First-principles data

We ran GGA-PBEsol on orthorhombic InB4N5 in Imm2 and found that its average electron effective mass is 0.49 m0.